Task: estimate the r2SCAN+rVV10 result for a free-standing (010) film of 2 cation layers cut from polar orthorhombic (Pca21) ZrO2 (polar axis c, with 2 H2O taken up on each face per 27 Å² cell) (remark: not checked against measurements).
Answer: average bond length of 4-fold coordinated surface O 2.18 angstrom, average net atomic charge (Bader) of surface oxygen with 4 cation neighbors -1.34 e, average metal–OH bond length of surface μ_1-OH 2.00 angstrom, avg. OH Bader charge (at the surface, bound to 1 cation) -0.66 e, ⟨dM–OH⟩ for surface μ_2-OH 2.18 angstrom and avg. OH Bader charge (at the surface, bound to 2 cations) -0.69 e